With harmonic transition-state theory on optB88-vdW//rev-vdW-DF2, we obtain for the elementary step MoO(OH)Br2* + H* → MoOBr2* + H2O* on Mo(321) (remark: the same calculation in rev-vdW-DF2 missed its lab check on barriers; only an estimate, as no saddle converged; further bonds break past the saddle) a log10 of the forward rate constant in s⁻¹ (200 °C, per site at unit coverages) of -0.4, a log10 of the forward rate constant in s⁻¹ (300 °C, per site at unit coverages) of 2.2 and a log10 of the forward rate constant in s⁻¹ (400 °C, per site at unit coverages) of 4.0.
Calculations on the reaction Ru(C2H5)(Cp)* → Ru(C2H5)* + (Cp)* on Ru(10-11) with harmonic transition-state theory on RPBE//rev-vdW-DF2 (remark: the barrier may be far too high, as the path may not begin at the reactant's lowest pose) yield a log10 of the forward rate constant in s⁻¹ (200 °C) of 6.6, a log10 of the forward rate constant in s⁻¹ (300 °C) of 7.6, a log10 of the forward rate constant in s⁻¹ (400 °C) of 8.3 and a log10 of the backward rate constant in s⁻¹ (300 °C, per site at unit coverages) of -0.7.
With harmonic transition-state theory on optB88-vdW//rev-vdW-DF2, we obtain for splitting of Ir(C2H4)F5* into co-products IrF5* and C2H4* on the (111) face of iridium (remark: the same calculation in rev-vdW-DF2 missed its lab check on barriers; only an estimate, as no saddle converged) a log10 of the forward rate constant in s⁻¹ (200 °C) of -4.6, a log10 of the forward rate constant in s⁻¹ (300 °C) of -1.1, a log10 of the forward rate constant in s⁻¹ (400 °C) of 1.4 and a log10 of the backward rate constant in s⁻¹ (300 °C, per site at unit coverages) of -2.9.
Calculations on the reaction RhO(chd)* → Rh(chd)* + O* on Rh(111) (chd: 1,3-cyclohexadiene) with harmonic transition-state theory on r²SCAN+rVV10//rev-vdW-DF2 (remark: the same calculation in rev-vdW-DF2 missed its lab check on barriers; the slab's lower magnetic state isn't used) yield a log10 of the forward rate constant in s⁻¹ (200 °C) of 11.6, a log10 of the forward rate constant in s⁻¹ (300 °C) of 11.8, a log10 of the forward rate constant in s⁻¹ (400 °C) of 11.9 and a log10 of the backward rate constant in s⁻¹ (300 °C, per site at unit coverages) of 10.5.